Simulation summary

[GGA-PBEsol] Sn2Pb2Se3S (space group I4/mmm): density = 7.133 g/cm³, mean distance to the nearest neighbour = 2.963 Å, lattice constant a = 5.981 Å, lattice constant c = 11.99 Å, mean distance from Se to its 6 nearest neighbours = 3.002 Å, mean distance from S to its 6 nearest neighbours = 2.966 Å
[SevenNet-0 (machine-learned potential)] orthorhombic Ti2Ta2NbVC6 (space group Amm2): bulk modulus = 300 GPa
[r²SCAN] Ta3Ti (space group Fm-3m), (110) surface, 9.3 Å film: surface energy = 2.35 J/m²
[GGA-PBE] rhombohedral ordered Hf0.4Ti0.6C (space group R-3m), tungsten substitutional on titanium (W_Ti) (site 2 of 2), 11.1% W-doped: lattice constant a = 3.165 Å, lattice constant c = 38.56 Å, mean distance from the doped site to its 6 nearest neighbours = 2.188 Å, change in volume per atom = -0.145 %
[GGA-PBE] rhombohedral ordered AlP0.5As0.5 (space group R3m): elastic constant C13 = 37.62 GPa, elastic constant C33 = 148.8 GPa, elastic constant C44 = 38.11 GPa, Poisson's ratio (Hill average) = 0.258, Vickers hardness (empirical estimate) = 6.509 GPa, longitudinal speed of sound in a polycrystal = 6.650 km/s
[GGA-PBEsol] Mo2WS3Te3, freestanding sheet (remark: doubtful): ionization potential = 5.83 eV
[r2SCAN+D3(BJ)] wurtzite MgSe (space group P6_3mc), (10-10)-oriented surface, 14.6 Å thick layer: electron affinity = 3.29 eV
[GGA-PBEsol] rhombohedral HgZn4Se3Te2 (space group R3m), (11-20)-oriented surface, 8.3 Å thick layer: ionization potential = 5.32 eV
[r²SCAN] ordered Sb2Se1.5Te1.5, phosphorus substitutional on selenium (P_Se) (site 3 of 3) in a sheet, 1 out of 6 (remark: doubtful): substitution energy = 1.50 eV
[PBE+D3] triclinic In2Ga3AlP6 (space group P1), neutral gallium monovacancy (V_Ga) (site 3 of 3), supercell size: 24 atoms, reference: pure elements (remark: doubtful: it includes the strain energy of another functional's geometry): formation energy = 4.21 eV
[r²SCAN] tetragonal Nb4FeSi (space group P4/mcc): density of states within about 0.4 eV of the Fermi level = 0.939 states/eV per atom
[PBE+D3(BJ)] monoclinic Ta2Nb2SSe7 (space group Cm): formation energy = -0.85 eV per atom